WSi2, (001) film, about 8 Å thick, with As for the outermost Si
functional: GGA-PBE
calculated energy gap: 0.00 eV

hafnium(IV) carbide, thin (110)-oriented layer, about 10 Å thick
functional: DFT-LDA
calculated energy gap: 0.00 eV

Ti4CrFe2Ni (space group R3m)
functional: GGA-PBE
calculated energy gap: 0.00 eV

NaLiSr6Ir2O12 (space group R32)
functional: GGA-PBEsol
calculated energy gap: 0.00 eV

NbGeCSi (space group P3m1), (112̄0)-oriented surface, 7.3 Å film
functional: PW91
calculated energy gap: 0.00 eV

Ga₃PAs₂ (space group Imm2)
functional: GLLB-SC
calculated energy gap: 1.64 eV

rock-salt silver monochloride (space group Fm3̄m), (001)-oriented surface, 16.3 Å film
functional: PBE0@PBE
calculated energy gap: 3.24 eV
observed: bulk AgCl (Fm-3m): band gap 3.2 eV (298 K)

Na₃PN₂O₆ (space group Imm2)
functional: GGA-PBEsol
calculated energy gap: 2.34 eV

TaNS (space group P4/nmm)
functional: GGA-PBE
remark: doubtful: the gap is so narrow that the bands may be crossed or inverted
calculated energy gap: 0.14 eV

SnGe2N4 (space group P21/m)
functional: r2SCAN meta-GGA
calculated energy gap: 1.60 eV

LaBiScAlO₆ (space group R3)
functional: HSE06 hybrid DFT
calculated energy gap: 4.16 eV

InScAl₂O₆ (space group Cm)
functional: HSE06 hybrid DFT
calculated energy gap: 4.37 eV